Simulation summary

PBEsol on r2SCAN geometries predicts that Sb diffusion by exchange with a vacancy in iridium (space group Fm-3m, no. 225) (occupying the Ir lattice site, associated with a missing Ir atom) (remark: the same calculation in r2SCAN missed its lab check on differences between solutes) has an activation energy of diffusion with equilibrium vacancies of 4.06 eV and an activation energy of diffusion at a fixed vacancy concentration of 2.22 eV.

optB86b-vdW on r2SCAN geometries predicts that vanadium diffusion by exchange with a vacancy in titanium monosilicide (space group Pnma, no. 62) (on the Ti site, paired with a V_Ti, axes b < c < a, rich limits from the pure elements or spontaneous vacancy formation, competing phases ignored) (remark: the same calculation in r2SCAN missed its lab check; diffusion in real samples may be far faster) has a Ti-rich activation energy for diffusion via equilibrium vacancies of 6.47 eV and a Si-rich activation energy for diffusion via equilibrium vacancies of 4.92 eV.

optB86b-vdW on r2SCAN geometries gives Ir diffusion by exchange with a vacancy in tungsten carbide (space group P-6m2, no. 187) (substitutional on the C site, paired with a C vacancy, chemical potentials limited by the elemental phases or spontaneous vacancy formation, competing compounds neglected) (remark: the same calculation in r2SCAN missed its lab check; diffusion in real samples may be far faster) a W-rich activation energy for diffusion via equilibrium vacancies of 4.68 eV and a C-rich activation energy for diffusion via equilibrium vacancies of 5.17 eV.

r²SCAN predicts that Ga diffusion by exchange with a vacancy in divanadium nitride (space group P-31m, no. 162) (substitutional on the V site, paired with a V vacancy, chemical potentials limited by the elemental phases or spontaneous vacancy formation, competing compounds neglected) (remark: this method missed its lab check; diffusion in real samples may be far faster) has a V-rich activation energy for diffusion via equilibrium vacancies of 5.15 eV and a N-rich activation energy for diffusion via equilibrium vacancies of 3.51 eV.

optB86b-vdW on r2SCAN geometries predicts that Ta diffusion by exchange with a vacancy in molybdenum mononitride (space group Pnma, no. 62) (on the Mo site, paired with a V_Mo, axes b < c < a, rich limits from the pure elements or spontaneous vacancy formation, competing phases ignored) (remark: the same calculation in r2SCAN missed its lab check; the perfect host can distort, which makes this less sure; a lower path may be missing; diffusion in real samples may be far faster) has a Mo-rich activation energy for diffusion via equilibrium vacancies of 3.96 eV and a N-rich activation energy for diffusion via equilibrium vacancies of 2.88 eV.

optB86b-vdW on r2SCAN geometries gives Bi diffusion by exchange with a vacancy in rhenium (space group P63/mmc, no. 194) (occupying the Re lattice site, associated with a missing Re atom) (remark: the same calculation in r2SCAN missed its lab check on differences between solutes) an activation energy of diffusion with equilibrium vacancies of 4.53 eV and an activation energy of diffusion at a fixed vacancy concentration of 1.20 eV.

PBEsol on r2SCAN geometries predicts that vanadium diffusion by exchange with a vacancy in molybdenum monocarbide (space group P-6m2, no. 187) (substitutional on the Mo site, paired with a Mo vacancy, chemical potentials limited by the elemental phases or spontaneous vacancy formation, competing compounds neglected) (remark: the same calculation in r2SCAN missed its lab check; diffusion in real samples may be far faster) has a Mo-rich activation energy for diffusion via equilibrium vacancies of 9.21 eV and a C-rich activation energy for diffusion via equilibrium vacancies of 8.76 eV.

RPBE on r2SCAN geometries gives Cr diffusion by exchange with a vacancy in osmium (space group P63/mmc, no. 194) (occupying the Os lattice site, associated with a missing Os atom) (remark: the same calculation in r2SCAN missed its lab check on differences between solutes) an activation energy of diffusion with equilibrium vacancies of 5.93 eV and an activation energy of diffusion at a fixed vacancy concentration of 2.86 eV.

optB86b-vdW on r2SCAN geometries gives Li diffusion by exchange with a vacancy in Al1 C1 Ti2 (space group P63/mmc, no. 194) (occupying the Al lattice site, associated with a missing Al atom) (remark: the same calculation in r2SCAN missed its lab check; a structure wasn't relaxed in its final electronic state; diffusion in real samples may be far faster) an activation energy of diffusion with equilibrium vacancies, referenced to bulk Al of 3.75 eV.

PBEsol on r2SCAN geometries gives Zr diffusion by exchange with a vacancy in Al3 Ni2 (space group P-3m1, no. 164) (substitutional on the Al site, paired with an Al vacancy, chemical potentials limited by the elemental phases or spontaneous vacancy formation, competing compounds neglected) (remark: the same calculation in r2SCAN missed its lab check; an upper bound; diffusion in real samples may be far faster) a Ni-rich activation energy for diffusion via equilibrium vacancies of 2.52 eV and an Al-rich activation energy for diffusion via equilibrium vacancies of 3.56 eV.

r²SCAN gives Ge diffusion by exchange with a vacancy in vanadium aluminum carbide (space group P63/mmc, no. 194) (occupying the Al lattice site, associated with a missing Al atom) (remark: this method missed its lab check; diffusion in real samples may be far faster) an activation energy of diffusion with equilibrium vacancies, referenced to bulk Al of 3.60 eV.

PBEsol on r2SCAN geometries predicts that Re migration by the vacancy mechanism in Ti3SiC2 (space group P63/mmc) (on Si's site, paired with a vacancy of Si) (remark: the same calculation in r2SCAN missed its lab check; diffusion in real samples may be far faster) has an activation energy of diffusion with equilibrium vacancies, referenced to bulk Si of 3.27 eV.